- monoclinic ZrPtSSe3 [Pm, no. 6], isolated sheet, 3-layer slab: r²SCAN+D3(BJ) (remark: doubtful) hole effective mass (harmonic mean over directions) 0.722 m0
- orthorhombic Ag2Nb3Se6Te(010) surface [Amm2, no. 38], 15.2 Å thin film: r2SCAN mean density of states in a window of roughly ±0.2 eV centred on EF 0.224 states/eV per atom
- monoclinic Ga7P2As4Sb [Cm, no. 8], neutral point defect Ga_As (site 4 of 4), 42-atom simulation cell: PBEsol average outward movement of the atoms coordinating the defect site -0.013 Å, largest atomic shift in the host crystal 0.057 Å
- tetragonal AgZnPS4 [I-4, no. 82]: HSE06 formation enthalpy -0.5 eV/atom
- Ca4Sn3GeN8 [R-3m], neutral N vacancy (next to 3 Ca, 1 Ge and 2 Sn), 32-atom cell, from the pure elements: SevenNet-l3i5 (machine-learned potential) energy of formation 1.9 eV
- Mg4RhNi [P4/mmm], (110) surface, 11.0 Å film: HSEsol (remark: doubtful: it includes the strain energy of another functional's geometry) surface energy per unit area 1.4 J m⁻²
- triclinic CaSb2F12 [P-1, no. 2], isolated sheet, 2-layer slab: HSE06+D3 nearest-neighbor distance averaged over all atoms 1.920 Å, z_max − z_min of the atomic positions 16.25 Å, avg. interlayer spacing 8.661 Å
- tetragonal YIn6(101) surface [P4/nbm, no. 125], 7.7 Å thin film: TASK work function φ 4.0 eV